Calculated properties

Compound  Symmetry  System  Method  Remark  Mean electron effective mass [electron masses]
Ba6ZrSe5O3  Fmm2  -  r2SCAN+D3(BJ)-ATM  -  0.50
orthorhombic Sn2SiC3  Imm2  -  DFT (PBEsol)  doubtful  0.30
tetragonal Ti4Ni4In2SbP  I-4  -  r2SCAN+rVV10  -  0.58
rhombohedral Cd2Mg5Se7  R3m  -  DFT (PBEsol)  -  0.15
Fr4Br3I  Cmmm  -  DFT (PBEsol)  -  0.32
monoclinic Mg2Hg2SeS3  Pm  -  r2SCAN meta-GGA  -  0.18
monoclinic Mg4ZnCdO6  C2/m  -  rev-vdW-DF2  -  0.30
NaAlP2SeS5  P1  -  rVV10  -  0.41
trigonal Ba3SSe2  P-3m1  -  DFT (PBEsol)  -  0.41
rhombohedral CsSbCl6  R-3  -  DFT-LDA  -  2.53
monoclinic CaAuO2  C2/m  -  LMBJ  -  0.47
In4AlAs5  I-4m2  -  HSE06 hybrid DFT  -  0.05
monoclinic Ge3STe2  Cm  -  r2SCAN meta-GGA  -  0.21
Na3Ir3Se5S  Cm  -  DFT-LDA  doubtful  0.27
Cd2Zn2SeS3  C2  -  GLLB-SC  -  0.16
monoclinic Cs2K3NaH4F2  C2  -  r2SCAN meta-GGA  -  0.75
trigonal Li2TaNbO4  P-3m1  superlattice with a 2 + 2 repeat  DFT (PBEsol)  -  2.30
cubic CaPdF6  Fm-3m  -  DFT (PBEsol)  doubtful  1.62
trigonal Sr3Ti2PbO9  P-3m1  -  HSE06 hybrid DFT  -  0.52
SnB2O3Cl2  P31m  -  rVV10  -  0.76
tetragonal Sr2Br3Cl  P-4m2  -  DFT (PBEsol)  -  0.32
Ca2ZnWO6  I4/m  -  WC  doubtful  2.27
GaAl2As3  Cmc21  -  DFT-LDA  -  0.19
orthorhombic Ba4SeS2Te  Pmmm  -  MGGAC  doubtful  0.42